When Ba2Gd2Co4O11 [P2/m] is calculated with r2SCAN+U, the mean Bader charge (Ba) is 1.57 e, the mean Bader charge (Gd) is 2.20 e, the mean Bader charge (Co) is 1.56 e and the mean Bader charge (O) is -1.25 e.

We ran r2SCAN on Ca2Pd5Pt5 [Pmmm] and found that its absorption of a small sphere in water (400 to 700 nm) is 17 μm²/μm³ and its absorption of a small sphere in water (700 to 1350 nm) is 3.8 μm²/μm³.

When Nb3Co4B7 [Cmcm] is calculated with r2SCAN, the states at the Fermi level is 0.37 per eV per atom.

We ran r2SCAN on SrYbAl3O7 [Cmm2] and found that its magnetisation is 0.076 T.